DFT results

formula  case  functional  remark  result
isolated neutral N–Mo diatomic system  lowest-energy state found, classical scattering from the repulsive branch, as a function of c.m. collision energy  scalar-relativistic MP2  not checked against measurements  σ_m at 100 eV 2.43 Å²; σ_m at 300 eV 1.52 Å²; σ_m at 1000 eV 0.741 Å²
isolated neutral Lu–Ir diatomic system  lowest-energy state found, classical scattering from the repulsive branch, as a function of c.m. collision energy  scalar-relativistic ωB97M-V  not checked against measurements  σ_m at 100 eV 5.01 Å²; σ_m at 300 eV 3.45 Å²; σ_m at 1000 eV 2.12 Å²; σ_m at 3000 eV 1.26 Å²